gas-phase abstraction Nb((CH3)3CN)(N(CH3)2)3 + CH3 → Nb(CH3C(CH2)(CH3)N)(N(CH3)2)3 + CH4; PBE0-D3(BJ)//ωB97X-D3(BJ) (remark: the same calculation in ωB97M-V missed its lab check on transition metals' reaction enthalpies); reaction enthalpy at 298 K -8.9 kJ/mol
IGZO (P2/m), N–N defect pair (NO–NO), Ga and Zn ordered in rows, charge -1, spin 1/2, on the O site with 2 Ga and 2 Zn at a mean 2.03 Å and the O site with 2 Ga and 2 Zn at a mean 2.03 Å, about C1 symmetry, nucleus: In with 6 O at 2.15 to 2.22 Å, 3.23 Å from the atom with the most spin; DD-PBE0 on HSE06 geometries (remark: the isotropic part lacks core polarization); isotropic ¹¹⁵In hyperfine coupling a -25.5 MHz; axial ¹¹⁵In hyperfine coupling b (A∥ = a + 2b) -0.25 MHz
wurtzite gallium nitride (P6$_3$mc), B–N defect pair (B$_{\mathrm{Ga}}$–N$_{\mathrm{i}}$), charge 0, Cs symmetry, atom: the defect's N, with 1 N, 1 B and 1 Ga as neighbours; r²SCAN; single-atom (Einstein) wavenumber (stiffest axis, with all other atoms held) 1051 cm-1; single-atom (Einstein) wavenumber (middle axis, with all other atoms held) 671 cm-1; single-atom (Einstein) wavenumber (softest axis, with all other atoms held) 270 cm-1
Si(100)-(2×1), with one H on each dimer atom, band of the symmetric C-H stretch of CH3 bonded to C (6 modes per cell) at the reacting site after the step Si-H* + Hf(NEt2)4 → Si-Hf(NEt2)3* + HNEt2, 1.2 nm² cell; GGA-PBEsol (remark: not checked against measurements; the product may have lower forms; rough, from few k-points); infrared intensity (per cell, summed over both in-plane directions) 120 km/mol
gas-phase ligand exchange between TaHF$_4$ and SiH$_4$ to form TaH$_2$F$_3$ and SiH$_3$F; transition-state theory with Eckart tunneling on CCSD(T)//ωB97X-D3(BJ) (remark: not checked against measurements; its basis overbinds saddles with such heavy atoms, so the barrier is probably too low); log10 of the rate constant in cm³ molecule⁻¹ s⁻¹ (100 °C, high-pressure limit) -24.9; log10 of the rate constant in cm³ molecule⁻¹ s⁻¹ (200 °C, high-pressure limit) -22.4; log10 of the rate constant in cm³ molecule⁻¹ s⁻¹ (300 °C, high-pressure limit) -20.8; log10 of the rate constant in cm³ molecule⁻¹ s⁻¹ (400 °C, high-pressure limit) -19.7
one Sc atom on suspended single-layer 1H-WSe$_2$ with a pair of neighbouring V_Se in the upper face; r2SCAN+rVV10 (remark: not checked against measurements); barrier to pass through the sheet from where it lands (from above) 3.41 eV; barrier to pass through the sheet from where it lands (from below) 0.98 eV
wurtzite AlN (P63mc), Ti on Al's site next to Y on Al's site, in its lowest form at each charge; HSE (remark: not checked against measurements); relaxation volume (charge -1, Fermi level at the valence band top) 18.6 Å³; relaxation volume (charge -1, Fermi level at the conduction band bottom) 11.6 Å³; slope of the formation energy with tensile biaxial strain in the (001) plane (charge -1, Fermi level at the valence band top) -655 meV/%; slope of the formation energy with tensile strain under uniaxial stress along [100] (charge -1, Fermi level at the valence band top, minimum over orientations) -236 meV/%; slope of the formation energy with tensile strain under uniaxial stress along [100] (charge -1, Fermi level at the valence band top, maximum over orientations) -230 meV/%
reactant complex of the gas-phase oxidative addition Ir(Me-amd)(CO) + SiH2Cl2 → Ir(Me-amd)(SiH2Cl)Cl(CO), singlet; Me-amd: N,N'-dimethylacetamidinate; ωB97X-D3(BJ); Si-Cl distance (bond that the reaction breaks) 2.04 Å; Si-Cl Mayer bond order (bond that the reaction breaks) 1.15; Ir-Si distance (bond that the reaction forms) 3.82 Å; Ir-Si Mayer bond order (bond that the reaction forms) 0.00; Ir-Cl distance (bond that the reaction forms) 3.90 Å; Ir-Cl Mayer bond order (bond that the reaction forms) 0.00
tantalum nitride (P$\bar{6}$m2), freestanding (0001) thin film (t = 0.72 nm), thickness 5 atomic layers, two Ta-terminated surfaces, plus an ordered top-side H adlayer, areal density 6.7 at./nm²; r²SCAN (remark: this method missed its lab check on elements' work functions; magnetic here, unlike the bulk, perhaps spuriously; not relaxed again in its lowest spin state); work function (mean of the top and bottom faces) 5.02 eV
molybdenum monocarbide (P$\bar{6}$m2), Ir diffusion via vacancies, at a C lattice site with a paired C vacancy, rich limits bounded by the pure elements or by spontaneously forming vacancies, no competing compounds included; optB86b-vdW on r2SCAN geometries (remark: the same calculation in r2SCAN missed its lab check; may not be converged with the cell's size; an upper bound; diffusion in real samples may be far faster); activation energy of diffusion with equilibrium vacancies (Mo-rich) 3.58 eV; activation energy of diffusion with equilibrium vacancies (C-rich) 4.03 eV
a-SiC:H (42 at.% H, Si$_{40}$C$_{44}$H$_{60}$), reaction Si-H + CH3OH → Si-OCH3 + H2 of one molecule with one Si-H bond, at one 1.48 Å bond picked as typical, with the attacked Si bonded to 1 H and 3 C, and the leaving H to 1 Si, in the product; r2SCAN+rVV10 (remark: the glass is a bond-switching model); Bader charge of the attacked Si 2.86 e; Bader charge of the molecule's O -1.39 e
4H-SiC (P63mc), Mg on Si's site next to Si on C's site, 4H polytype, charge +1, spin 1/2, on the hexagonal site of Si and the quasi-cubic site of C, about Cs symmetry; PBEsol on HSE06 geometries (remark: this charge is never the stable one); net spin on all the C atoms 0.44 electrons; net spin on all the Mg atoms 0.01 electrons; net spin on all the Si atoms 0.56 electrons
NH$_2$ on fluorinated MgO(111) whose bridging F density is 13.1 nm⁻², undissociated, 1.09 molecules/nm²; HSE06-D3//r2SCAN+rVV10 (remark: not checked against measurements); adsorption energy (negative if bound) -0.14 eV
gas-phase oxidative addition CuCp + HCl → CuHCpCl; transition-state theory with Eckart tunneling on CCSD(T)//ωB97X-D3(BJ) (remark: the same calculation in ωB97M-V missed its lab check on rates; a large T1 diagnostic; needs a change of spin, so may be far slower; may be far slower at low pressure; a path in another spin may be far faster; its basis overbinds saddles with such heavy atoms, so the barrier is probably too low); log10 of the rate constant in cm³ molecule⁻¹ s⁻¹ (100 °C, triplet path, high-pressure limit) -35.3; log10 of the rate constant in cm³ molecule⁻¹ s⁻¹ (200 °C, triplet path, high-pressure limit) -30.3; log10 of the rate constant in cm³ molecule⁻¹ s⁻¹ (300 °C, triplet path, high-pressure limit) -27.0; log10 of the rate constant in cm³ molecule⁻¹ s⁻¹ (400 °C, triplet path, high-pressure limit) -24.6
beta-gallium oxide (C2/m), C–H defect pair (C$_{\mathrm{O}}$–H$_{\mathrm{i}}$), oxygen site having 3 gallium neighbours, mean distance 1.91 Å, excess of spin-up over spin-down worth 1 μB at charge +2 and 0 μB at charge +1, charge +1 relaxed to a metastable form; r²SCAN (remark: it has rearranged away from the named sites; one charge is never the lowest (negative U); this method missed its lab check); transition level above valence band (+2/+1) 1.13 eV; transition level below conduction band (+2/+1) 1.89 eV
HZO (Pc), W–H defect pair (W$_{\mathrm{Hf}}$–H$_{\mathrm{i}}$), polar orthorhombic phase, Hf and Zr in alternate (001) planes, charge 0, spin 1/2, about C1 symmetry, nucleus: O with 1 H at 2.08 Å, 1 W at 2.12 Å, 2 Zr at 2.14 to 2.32 Å and 1 Hf at 2.15 Å, 2.12 Å from the atom with the most spin; r2SCAN on HSE06 geometries (remark: in a test radical the isotropic part was over 25% off the all-electron value); isotropic ¹⁷O hyperfine coupling a 0.55 MHz; axial ¹⁷O hyperfine coupling b (A∥ = a + 2b) -3.60 MHz